Computed values

Compound & Symmetry & Method & Formation enthalpy [eV atom⁻¹] & experiment \\
\hline
Pd2Si & P-62m & RPBE on r2SCAN geometries & -0.7 & formation enthalpy -240 kJ/mol (298 K) \\